Q: What does HSE06 at r²SCAN's lattice give for Al on Zr's site next to C on O's site in monoclinic ZrO2 (P21/c) (charge +2, at a 3-fold site of O, C1 symmetry)?
A: The ⟨d(C–O)⟩ over 2 O neighbors of the defect C is 1.356 angstrom and the ⟨d(Al–O)⟩ over 3 O neighbors of the defect Al is 1.869 angstrom.

Task: estimate the RPBE at r²SCAN's lattice result for a defect pair of a lanthanum dopant on a zirconium site and a carbon dopant on an oxygen site in ordered Hf0.5Zr0.5O2 (Pc, no. 7) (polar orthorhombic phase, Hf and Zr in alternate (001) planes, charge +1, at a 4-fold site of O, C1 symmetry) (remark: the structure may be metastable in r2SCAN).
Answer: ⟨d(C–O)⟩ over 2 O neighbors of the defect C 1.512 angstrom